Relaxed structures from a DFT study of Nb at the Σ11 (113)[1-10] symmetric tilt grain boundary in fcc Ir

They can include metastable forms and reference structures, such as a clean host or a free molecule. Learned potentials proposed many of the starting structures, and made any amorphous part.

A slab (Ir153Nb), relaxed in r2SCAN with the first 21 atoms held:
154
Lattice="9.5158 -4.5086 0 0 9.0173 0 0 0 37.1" pbc="T T F"
Ir 2.036 0.199 17.839
Ir 4.755 0.199 17.839
Ir 7.474 0.199 17.839
Ir 0.677 4.708 17.839
Ir 3.396 4.707 17.839
Ir 6.114 4.707 17.839
Ir 8.833 4.707 17.839
Ir 7.474 -2.278 19.133
Ir 0.677 2.231 19.133
Ir 3.396 2.231 19.133
Ir 6.114 2.231 19.133
Ir 8.833 2.231 19.133
Ir 2.036 6.739 19.133
Ir 4.755 6.739 19.133
Ir 2.036 0.206 20.416
Ir 4.755 0.206 20.416
Ir 7.474 0.206 20.416
Ir 0.677 4.715 20.416
Ir 3.396 4.715 20.416
Ir 6.114 4.715 20.416
Ir 8.833 4.715 20.416
Ir 4.755 -2.2 6.493
Ir 7.474 -2.2 6.493
Ir 0.677 2.308 6.493
Ir 3.396 2.308 6.493
Ir 6.114 2.308 6.493
Ir 8.833 2.308 6.493
Ir 2.036 6.817 6.493
Ir 0.674 -0.178 7.389
Ir 3.393 -0.178 7.389
Ir 6.112 -0.178 7.389
Ir 8.831 -0.178 7.389
Ir 2.034 4.33 7.389
Ir 4.752 4.33 7.389
Ir 7.471 4.33 7.389
Ir 6.114 -2.695 8.666
Ir 8.833 -2.695 8.666
Ir 2.036 1.814 8.666
Ir 4.755 1.814 8.666
Ir 7.473 1.814 8.666
Ir 0.676 6.323 8.666
Ir 3.395 6.323 8.666
Ir 2.037 -0.615 9.792
Ir 4.756 -0.615 9.792
Ir 7.475 -0.615 9.792
Ir 0.678 3.894 9.792
Ir 3.397 3.894 9.792
Ir 6.116 3.894 9.792
Ir 8.835 3.894 9.792
Ir 7.473 -3.075 10.943
Ir 0.676 1.434 10.943
Ir 3.394 1.434 10.943
Ir 6.113 1.434 10.943
Ir 8.832 1.434 10.943
Ir 2.035 5.942 10.943
Ir 4.754 5.942 10.943
Ir 3.395 -1.026 12.098
Ir 6.114 -1.026 12.098
Ir 8.832 -1.026 12.098
Ir 2.035 3.483 12.098
Ir 4.754 3.483 12.098
Ir 7.473 3.483 12.098
Ir 0.676 7.992 12.098
Ir 8.833 -3.483 13.276
Ir 2.036 1.025 13.276
Ir 4.755 1.025 13.276
Ir 7.474 1.025 13.276
Ir 0.677 5.534 13.275
Ir 3.396 5.534 13.275
Ir 6.114 5.534 13.276
Ir 4.755 -1.437 14.425
Ir 7.473 -1.437 14.425
Ir 0.676 3.071 14.425
Ir 3.395 3.071 14.425
Ir 6.114 3.071 14.425
Ir 8.833 3.071 14.425
Ir 2.036 7.58 14.425
Ir 0.676 0.617 15.578
Ir 3.394 0.618 15.579
Ir 6.113 0.618 15.577
Ir 8.832 0.618 15.578
Ir 2.035 5.126 15.578
Ir 4.754 5.127 15.578
Ir 7.473 5.127 15.577
Ir 6.115 -1.841 16.788
Ir 8.834 -1.841 16.787
Ir 2.037 2.667 16.788
Ir 4.756 2.667 16.787
Ir 7.475 2.667 16.788
Ir 0.678 7.176 16.788
Ir 3.396 7.176 16.788
Ir 6.113 -1.837 21.466
Ir 8.834 -1.836 21.469
Ir 2.037 2.671 21.471
Ir 4.755 2.672 21.469
Ir 7.476 2.671 21.466
Ir 0.678 7.181 21.469
Ir 3.394 7.181 21.469
Ir 0.677 0.624 22.691
Ir 3.395 0.624 22.692
Ir 6.112 0.623 22.686
Ir 8.834 0.621 22.685
Ir 2.036 5.132 22.69
Ir 4.756 5.13 22.686
Ir 7.477 5.131 22.686
Ir 4.752 -1.433 23.816
Ir 7.472 -1.432 23.816
Ir 0.678 3.076 23.82
Ir 3.396 3.076 23.82
Ir 6.117 3.077 23.817
Ir 8.837 3.076 23.815
Ir 2.037 7.589 23.823
Ir 8.821 -3.482 24.984
Ir 2.036 1.036 25.02
Ir 4.767 1.025 24.983
Ir 7.475 1.025 24.994
Ir 0.673 5.537 25.001
Ir 3.399 5.536 25.001
Ir 6.113 5.533 24.995
Ir 3.393 -1.013 26.156
Ir 6.113 -1.023 26.154
Ir 8.836 -1.024 26.155
Ir 2.034 3.491 26.165
Ir 4.75 3.485 26.157
Ir 7.473 3.486 26.153
Ir 0.677 8.004 26.156
Ir 7.477 -3.074 27.302
Ir 0.687 1.45 27.341
Ir 3.386 1.449 27.342
Ir 6.113 1.435 27.302
Ir 8.822 1.45 27.295
Ir 2.037 5.95 27.295
Ir 4.767 5.958 27.295
Ir 4.746 -0.628 28.447
Ir 7.475 -0.645 28.434
Ir 0.68 3.873 28.44
Ir 3.39 3.873 28.44
Ir 6.114 3.863 28.436
Ir 8.842 3.881 28.446
Ir 2.036 -0.632 28.46
Ir 0.667 6.364 29.629
Ir 3.404 6.363 29.628
Ir 8.804 -2.655 29.682
Ir 6.076 -2.639 29.724
Ir 4.783 1.851 29.68
Ir 7.508 1.871 29.725
Nb 2.038 1.875 29.827
Ir 8.86 -0.165 30.621
Ir 6.139 -0.147 30.612
Ir 4.727 4.342 30.62
Ir 7.451 4.363 30.613
Ir 0.662 -0.168 30.659
Ir 3.41 -0.17 30.658
Ir 2.033 4.378 30.663

A slab (Ir153Nb), relaxed in r2SCAN with the first 21 atoms held:
154
Lattice="9.5158 -4.5086 0 0 9.0173 0 0 0 37.1" pbc="T T F"
Ir 2.036 0.199 17.839
Ir 4.755 0.199 17.839
Ir 7.474 0.199 17.839
Ir 0.677 4.708 17.839
Ir 3.396 4.707 17.839
Ir 6.114 4.707 17.839
Ir 8.833 4.707 17.839
Ir 7.474 -2.278 19.133
Ir 0.677 2.231 19.133
Ir 3.396 2.231 19.133
Ir 6.114 2.231 19.133
Ir 8.833 2.231 19.133
Ir 2.036 6.739 19.133
Ir 4.755 6.739 19.133
Ir 2.036 0.206 20.416
Ir 4.755 0.206 20.416
Ir 7.474 0.206 20.416
Ir 0.677 4.715 20.416
Ir 3.396 4.715 20.416
Ir 6.114 4.715 20.416
Ir 8.833 4.715 20.416
Nb 3.395 2.206 6.381
Ir 4.756 -2.208 6.485
Ir 7.455 -2.19 6.498
Ir 0.616 2.315 6.475
Ir 6.173 2.315 6.475
Ir 8.85 2.318 6.497
Ir 2.033 6.809 6.485
Ir 0.687 -0.162 7.368
Ir 3.394 -0.203 7.407
Ir 6.1 -0.162 7.369
Ir 8.827 -0.167 7.402
Ir 2.051 4.306 7.408
Ir 4.737 4.307 7.407
Ir 7.476 4.342 7.402
Ir 2.058 1.833 8.6
Ir 4.731 1.833 8.601
Ir 6.109 -2.679 8.675
Ir 8.837 -2.691 8.677
Ir 7.467 1.818 8.678
Ir 0.68 6.339 8.674
Ir 3.395 6.285 8.662
Ir 2.037 -0.599 9.793
Ir 4.757 -0.599 9.793
Ir 7.469 -0.618 9.787
Ir 0.677 3.886 9.793
Ir 3.396 3.883 9.786
Ir 6.117 3.885 9.792
Ir 8.84 3.89 9.787
Ir 7.469 -3.082 10.94
Ir 3.394 1.439 10.938
Ir 8.834 1.426 10.941
Ir 2.035 5.94 10.942
Ir 4.753 5.939 10.942
Ir 0.659 1.429 10.964
Ir 6.128 1.429 10.964
Ir 3.395 -1.024 12.089
Ir 6.111 -1.028 12.102
Ir 8.83 -1.026 12.101
Ir 2.034 3.479 12.094
Ir 4.755 3.479 12.094
Ir 7.475 3.482 12.101
Ir 0.678 7.989 12.102
Ir 8.834 -3.484 13.276
Ir 2.039 1.024 13.272
Ir 4.751 1.025 13.272
Ir 7.473 1.024 13.276
Ir 0.678 5.532 13.276
Ir 3.396 5.531 13.275
Ir 6.114 5.531 13.276
Ir 4.753 -1.439 14.424
Ir 7.472 -1.439 14.427
Ir 0.676 3.07 14.427
Ir 3.395 3.069 14.425
Ir 6.114 3.07 14.427
Ir 8.834 3.07 14.427
Ir 2.037 7.578 14.425
Ir 0.679 0.616 15.577
Ir 3.395 0.617 15.58
Ir 6.11 0.616 15.577
Ir 8.827 0.619 15.573
Ir 2.036 5.125 15.578
Ir 4.754 5.125 15.578
Ir 7.478 5.128 15.573
Ir 6.116 -1.843 16.788
Ir 8.835 -1.841 16.787
Ir 2.037 2.668 16.787
Ir 4.757 2.668 16.787
Ir 7.474 2.668 16.787
Ir 0.678 7.175 16.788
Ir 3.396 7.175 16.786
Ir 6.114 -1.837 21.468
Ir 8.833 -1.836 21.468
Ir 2.036 2.672 21.468
Ir 4.755 2.672 21.469
Ir 7.473 2.672 21.468
Ir 0.677 7.181 21.468
Ir 3.395 7.181 21.469
Ir 0.676 0.623 22.691
Ir 3.395 0.623 22.691
Ir 6.114 0.623 22.69
Ir 8.833 0.623 22.69
Ir 2.036 5.132 22.691
Ir 4.755 5.132 22.691
Ir 7.474 5.131 22.69
Ir 4.755 -1.432 23.815
Ir 7.474 -1.433 23.815
Ir 0.677 3.076 23.815
Ir 3.396 3.076 23.816
Ir 6.114 3.076 23.816
Ir 8.834 3.076 23.815
Ir 2.036 7.585 23.815
Ir 8.833 -3.48 25.004
Ir 2.036 1.028 25.005
Ir 4.755 1.028 25.005
Ir 7.474 1.028 25.004
Ir 0.677 5.537 25.004
Ir 3.395 5.537 25.005
Ir 6.114 5.537 25.004
Ir 3.394 -1.022 26.151
Ir 6.113 -1.022 26.151
Ir 8.832 -1.022 26.151
Ir 2.035 3.487 26.151
Ir 4.754 3.487 26.151
Ir 7.472 3.487 26.151
Ir 0.675 7.995 26.151
Ir 7.474 -3.069 27.312
Ir 0.677 1.44 27.312
Ir 3.396 1.439 27.312
Ir 6.115 1.439 27.312
Ir 8.833 1.44 27.312
Ir 2.036 5.948 27.312
Ir 4.755 5.948 27.312
Ir 2.036 -0.64 28.427
Ir 4.755 -0.64 28.427
Ir 7.474 -0.64 28.427
Ir 0.677 3.868 28.427
Ir 3.396 3.868 28.427
Ir 6.114 3.868 28.427
Ir 8.833 3.868 28.427
Ir 6.112 -2.631 29.716
Ir 8.831 -2.631 29.716
Ir 2.034 1.878 29.716
Ir 4.753 1.878 29.716
Ir 7.472 1.878 29.716
Ir 0.674 6.387 29.716
Ir 3.393 6.387 29.716
Ir 0.677 -0.146 30.603
Ir 3.396 -0.146 30.603
Ir 6.114 -0.146 30.603
Ir 8.833 -0.146 30.603
Ir 2.036 4.362 30.603
Ir 4.755 4.362 30.603
Ir 7.474 4.362 30.603
